Calculated properties

CaMg7Si8O24 (P1) by r2SCAN with spin–orbit coupling => valence spin splitting 0.00 meV, conduction spin splitting 0.00 meV
rhombohedral Nb$_{6}$PbCs$_{2}$Cl$_{18}$ (#148) by r2SCAN+rVV10 => bulk over shear modulus 1.93, longitudinal sound speed 3.32 km/s, transverse sound speed 1.84 km/s, mean sound speed 2.05 km/s, Debye temperature 209 K, minimum lattice thermal conductivity 0.46 W/(m K)
ThCr2Si2-type TbIr2Si2 by r2SCAN meta-GGA => nearest neighbours (Ir–Si) 2.40 Å, nearest neighbours (Tb–Si) 3.12 Å
hexagonal CuYSi (#187) by HSE06 hybrid DFT => calculated band gap 0.00 eV